Calculated properties

Crystal & Space group & Case & Theory & Remark & Result & observed \\
\hline
Hf₂ZrS₂Se₄ & - & sheet & HSE06 & - & electron affinity (EA) 4.9 eV & - \\
Cd4Hg2S5Te & C222 & - & PBEsol & - & calculated widest band gap in the vicinity of the Fermi level 0.298 eV; calculated energy of the lowest unoccupied state relative to the highest occupied state 0.298 eV & - \\
chalcopyrite copper aluminum diselenide & - & - & HISS & - & calculated widest band gap in the vicinity of the Fermi level 2.829 eV; calculated energy of the lowest unoccupied state relative to the highest occupied state 2.829 eV & band gap 2.7 eV (chalcopyrite, 298 K) \\
cubic HfFeIrGa & F-43m & (110) surface, d_slab = 6.5 Å & PBEsol & - & D(E) averaged from about 0.2 eV below to about 0.2 eV above E_F 0.934 states/eV per atom; spin polarization around the Fermi energy -47.77 %; largest local magnetic moment (spin contribution) 1.983 μB & - \\
tetragonal CaSc₂Pd₂ & P4/mbm & neutral H interstitial defect (Hᵢ), pure-element reservoirs, 30-atom supercell & mBEEF & doubtful: it includes the strain energy of another functional's geometry & energy of formation -0.5 eV & - \\
orthorhombic NiSn₂ & Pnma & (010) surface, d_slab = 8.0 Å & HISS & - & vacuum work function 4.6 eV & - \\
orthorhombic copper germanate & - & - & PBEsol+D3(BJ) & not the ground state; doubtful & largest local magnetic moment (spin contribution) 0.594 μB & - \\
monoclinic Ru₃CoNi₂ & Cm & - & PBEsol & - & compression modulus 296 GPa & - \\